DFT results

When the reaction HOCl + Ge(SiH<sub>3</sub>)<sub>4</sub> → HCl + Ge(SiH<sub>3</sub>)<sub>3</sub>(OSiH<sub>3</sub>) in aqueous solution (1 M undissociated species in pure water, implicit solvent only) is calculated with ωB97M-V/C-PCM//B3LYP-D4 (remark: checked against only a few measurements), the Gibbs free energy of reaction at 25 °C is -316.9 kJ/mol.
We ran PBEsol on r2SCAN geometries on Os diffusion by exchange with a vacancy in TiSi<sub>2</sub> [Cmcm] (substituting for Ti, with an Ti vacancy partner, cell setting a < c < b) (remark: not checked against measurements; an upper bound; activation energies built on it missed their lab check) and found that its migration energy along [100] is 4.46 eV, its upper limit of the migration energy within the (010) plane is 5.01 eV, its upper bound on the migration barrier for three-dimensional diffusion is 6.72 eV and its highest saddle-point energy for solute jumps, relative to the most stable solute–vacancy pair is 3.97 eV.
When FE KNbO<sub>3</sub> (tetragonal, P4mm, (001) orientation) between the Ir-terminated faces of two IrAl(001) electrodes shorted together (16 cation planes thick, ending in NbO2 below and KO above, CsCl-type IrAl strained to fit the film, abrupt single-domain model, polarized toward the top interface, at the interface that the polarization points toward) is calculated with r2SCAN+rVV10 (remark: not checked against measurements; the electrode is strained by up to 6.1%), the areal density of contacts between oxygen in the film and iridium in the electrode is 6.3 per nm², the d<sub>min</sub>(O_film–Ir_electrode) is 2.18 angstrom, the mean contact distance between the film's oxygen and the electrode's iridium atoms is 2.18 angstrom, the areal density of contacts between potassium in the film and iridium in the electrode is 31.7 per nm², the d<sub>min</sub>(K_film–Ir_electrode) is 2.67 angstrom and the mean contact distance between the film's potassium and the electrode's iridium atoms is 3.51 angstrom.
When a Zn atom (bonded to 5 O; 2.60 Å from the defect) at interstitial H (charge -1; as a hydroxyl; nearest metals In at 2.5 Å, In at 2.6 Å, Zn at 2.6 Å, Zn at 2.7 Å and Zn at 2.7 Å) in amorphous phase of In-Ga-Zn-O with 3:1:2 cation stoichiometry is calculated with LAK on r2SCAN geometries (remark: such values missed their lab check; a learned potential made the glass; metals trap two of the electrons, and in HSE06 such forms are almost never as stable as charge +1; includes a lasting rearrangement of the glass), the ⁶⁷Zn quadrupole coupling C_Q (eQV_zz/h) is -12.6 MHz.
We ran optB88-vdW on rev-vdW-DF2 geometries on an ordered monolayer of the sulfonic acid C6H6O3S (R-SO3H → RSO3* + ½ H2, R = phenyl) on bare Ru(0001) (3.17 molecules per nm², 1 per cell) (remark: this kind of calculation missed its lab check; such changes were mostly too negative; noisy by about 0.05 eV) and found that its change in work function after coating (Δφ) is -2.67 eV.
When the gas-phase silylation Ir(Me-amd)(CO)2 + Si2H6 → Ir(SiH3)(CO)2 + SiH3N(C(CH3)(NCH3))(CH3) (Me-amd: N,N'-dimethylacetamidinate) is calculated with PW6B95-D3(BJ)//ωB97X-D3(BJ) (remark: not checked against measurements), the 298 K enthalpy of the transition structure for elementary step 2 of 2 on the singlet PES relative to infinitely separated reactants is 10.7 kJ/mol.
When a Ga-for-In substitution in ordered In<sub>0.25</sub>Al<sub>0.75</sub>As [P-43m] (ordered compound, μ<sub>i</sub> set to the pure elements) is calculated with HSE06 (remark: not checked against measurements), the formation energy (E<sub>F</sub> = E<sub>g</sub>/2) is -0.28 eV, the favoured charge state with the Fermi energy at the middle of the band gap is 0.00 e and the energy of formation for net charge 0 with the electron chemical potential at the VBM is -0.28 eV.
We ran HSE06 ΔSCF on r2SCAN+rVV10 geometries on a Si atom (in a molecule with no bond to the surface; bonded to 3 H and N) of intact adsorbed SiH3(NMe2) on (101)-oriented α-cristobalite SiO<sub>2</sub> with a single-silanol surface concentration of 4.9 × 10¹⁴ cm⁻² (coverage = 0.61/nm2) (remark: not checked against measurements) and found that its core-level Si 2p3/2 binding-energy shift (relative to Si bonded to 3 H and N in gaseous SiH3(NMe2)) is 0.13 eV.
When a Co interstitial defect in sapphire (Al<sub>2</sub>O<sub>3</sub>) (charge +1, spin 1, about S6 symmetry, nucleus: Al with 6 O at 1.84 to 2.01 Å and 1 Co at 2.18 Å, 2.18 Å from the atom with the most spin, mean of 2 alike) is calculated with HSE06, the ²⁷Al C<sub>Q</sub> is -5.38 MHz, the asymmetry parameter η is 0.00, the spin density integrated over the atom's Voronoi cell is -0.013 electrons, the spin-up minus spin-down s occupation in the atom's PAW sphere is -0.004 electrons, the p-orbital spin population in the atom's PAW sphere is -0.005 electrons and the d-projected spin magnetization within the atom's PAW sphere is -0.003 electrons.
When As_Al near the Al<sub>2</sub>O<sub>3</sub>/In<sub>0.5</sub>Ga<sub>0.5</sub>As(001) heterointerface on the cation-terminated face (3.2 Å into the amorphous Al2O3 from interface 1, the upper cation-terminated (001) face of In0.5Ga0.5As against Al2O3, at a site bonded to 4 O) is calculated with TASK (remark: one site in one model; shallow levels aren't counted), the stable charge state across the In<sub>0.5</sub>Ga<sub>0.5</sub>As band gap is 0.00 e.
When a pair made of an Al-for-Y substitution and a vacancy on the O sublattice in cubic Y<sub>2</sub>O<sub>3</sub> [Ia-3] (charge +1, spin 1/2, on the Y site with 6 O at a mean 2.28 Å, about C1 symmetry, nucleus: Y with 5 O at 2.20 to 2.34 Å, 4.1 Å from the atom with the most spin) is calculated with DD-PBE0 on HSE06 geometries (remark: hardly checked against measurements for such a metal; the orbital term is left out, and may be large; the isotropic part lacks core polarization), the ⁸⁹Y isotropic hyperfine coupling constant is -72.6 MHz and the anisotropic ⁸⁹Y hyperfine parameter b (A∥ = a + 2b) is -5.06 MHz.
We ran r2SCAN+rVV10//rev-vdW-DF2 on the reaction CCHCHCHO* → CCHCHCO* + H* on Pt(111) (remark: not checked against measurements) and found that its surface reaction energy ΔE, each adsorbate in its own cell is -0.40 eV.
We ran r2SCAN+rVV10 on a free-standing (101) film of 6 cation layers cut from anatase (I41/amd) TiO2 (2×1 cell, bare, doped with 1 La for Ti and 1 F for O per 39 Å² cell, dopants in the second cation layer) (remark: this method missed its lab check) and found that its segregation energy relative to the film center (negative if favorable) is -0.239 eV per La.
When an extra Ru atom in amorphous Ge2As3Se5 (charge 0, mean over cells) is calculated with r2SCAN (remark: a learned potential made the glass), the Bader charge of Ru at the transition state of migration is 0.02 e, the M<sub>tot</sub> (migration transition state) is 0.0 μB, the nearest-neighbor distance of Ru at the transition state of migration is 2.37 angstrom and the strain energy of the amorphous host at the migration saddle point is 1.90 eV.
When a heterobilayer of ZrSSe over SnS<sub>2</sub>, stacked AbC BaC, with atomic planes S, Zr, Se from the bottom up in the upper layer (stacking notation starts at the bottom, capitals mark anions, common in-plane lattice imposed on the layers) is calculated with rev-vdW-DF2 (remark: not checked against measurements), the electrostatic potential difference (vacuum above minus vacuum below) is -22.6 mV, the interlayer C-mode frequency (rigid-layer approximation) is 18.7 cm⁻¹ and the ω<sub>LBM</sub> (rigid layers) is 35.7 cm⁻¹.
We ran r2SCAN on HSE06 geometries on a pair made of a N-for-O substitution and a Sr-for-Hf substitution in ordered Hf<sub>0.5</sub>Zr<sub>0.5</sub>O<sub>2</sub> [Pc] (polar orthorhombic phase, Hf and Zr in alternate (001) planes, charge +2, spin 1/2, on the O site with 2 Hf and 1 Zr at a mean 2.11 Å, about C1 symmetry, nucleus: Zr with 6 O at 1.99 to 2.48 Å and 1 N at 2.23 Å, 2.23 Å from the atom with the most spin) (remark: the isotropic part lacks core polarization; in a test radical the isotropic part was over 25% off the all-electron value) and found that its axial hyperfine parameter b of ⁹¹Zr (defined by A∥ = a + 2b) is -5.91 MHz.
When an O atom (bonded to 1 In and 2 Ga; 3.88 Å from the defect) at interstitial H (charge +1; as a hydroxyl; nearest metals Ga at 2.5 Å, In at 2.7 Å, In at 2.9 Å, Zn at 3.1 Å and Ga at 3.1 Å) in amorphous phase of In-Ga-Zn-O with 2:3:1 cation stoichiometry is calculated with LAK on r2SCAN geometries (remark: such values missed their lab check; a learned potential made the glass), the C_Q (e²qQ/h) of ¹⁷O is 3.88 MHz.
When a shorted capacitor of polar (Pca21) Hf0.5Zr0.5O2 (001) between Ti-ended TiN(111) electrodes (8 cation planes thick, ordered alloy, rock-salt TiN strained to fit the film, abrupt single-domain model, polarization counted from cubic fluorite, with Ta in place of the metal of the electrode's first plane at its top interface, polarized toward the top interface) is calculated with TASK on r2SCAN+rVV10 geometries (remark: not checked against measurements), the normal component of the electric field within the film (negative if directed against the polarisation) is 2.5 MV/cm.
When F diffusing interstitially in ZrSiO<sub>4</sub> [I4<sub>1</sub>/amd] (path: the lowest for long-range travel along one line, charge +1) is calculated with r2SCAN (remark: a rival form or path lies close; not checked against measurements), the migration barrier at a hydrostatic volumetric strain of -1.5% is 1.647 eV, the migration barrier at a hydrostatic volumetric strain of +1.5% is 1.761 eV, the diffusion barrier at -2% equibiaxial strain in the (001) plane is 1.751 eV, the diffusion barrier at +2% equibiaxial strain in the (001) plane is 1.647 eV, the minimum hopping barrier among orientations at ε = -1% under uniaxial stress σ ∥ [100] is 1.717 eV and the minimum hopping barrier among orientations at ε = +1% under uniaxial stress σ ∥ [100] is 1.695 eV.
When a pair made of a Ga-for-Si substitution and a H interstitial defect in 4H-SiC (charge-state-specific ground-state geometry) is calculated with HSE06 (remark: the pair may not be bound; not checked against measurements), the lowest eigenvalue of the elastic dipole tensor in charge state -2, with the Fermi level at the VBM (positive for lattice expansion) is 6.5 eV, the middle of the three eigenvalues of the elastic dipole P, charge state q = -2, Fermi level pinned at the VBM, P > 0 for expansion is 7.2 eV and the highest elastic dipole principal value for the defect with charge -2, Fermi level at the top of the valence band (expansion positive) is 18.8 eV.
When the band of the Si-N stretch of NH2 bonded to Hf and Si (3 modes per cell) at the reacting site after the step N-H* + HfI4 → N-HfI3* + HI on β-Si3N4(0001) with 6.0 NH2 and 6.0 NH per nm² (1.5 nm² cell) is calculated with r2SCAN+rVV10 (remark: the product may have lower forms), the average length of the stretching bonds is 1.757 angstrom, the bond-projected interatomic force constant in Cartesian coordinates is 16.5 eV/Å² and the portion of the band attributable to the stated motion is 50 %.
We ran r2SCAN on the 12 O atoms (those within 4 Å of the defect) at an O vacancy (charge 0; the missing O was bonded to 3 In and 1 Ga; nearest metals In at 1.7 Å, Ga at 1.8 Å, In at 2.2 Å, In at 2.6 Å and Ga at 3.0 Å) in amorphous indium gallium oxide with an atomic In:Ga ratio of 1:1 (remark: not checked against measurements; a learned potential made the glass) and found that its initial-state ⟨E<sub>B</sub>(defect) − E<sub>B</sub>(no defect)⟩ for the O 1s level of the same atoms is 0.05 eV.
We ran ωB97X-D3(BJ) on gaseous BCl2(NC4H8)⁺ (doublet, cation of: dichloro(pyrrolidino)borane) and found that its distance from central B to ligand Cl is 1.712 angstrom, its B-N internuclear distance is 1.508 angstrom, its Cl-B-Cl bond angle is 125 °, its Cl-B-N bond angle (min.) is 117 ° and its widest Cl–B–N angle is 118 °.
When interstitial Fe in zinc-blende GaAs [F-43m] (net spin 4 μB at charge +2 and 3 μB at charge +1, in a metastable form at charge +1) is calculated with r2SCAN, the mass-weighted structural difference ΔQ = (Σ m<sub>i</sub> ΔR_i²)^½ between charge states +2 and +1 is 2.31 amu^½ Å and the largest atom displacement on changing charge state, +2/+1 is 0.16 angstrom.